Task: estimate the r2SCAN result for the 40 In atoms in a-InGaZnO (In:Ga:Zn = 5:1:3) (quenched structure 6, no defects) (remark: not checked against measurements; a learned potential made the glass).
Answer: standard deviation of the initial-state In 1s core-level shift across atoms 0.20 eV, most negative deviation of the initial-state indium 1s binding energy from its mean -0.41 eV and maximum initial-state In 1s CLS (site BE minus the atoms' mean BE) 0.39 eV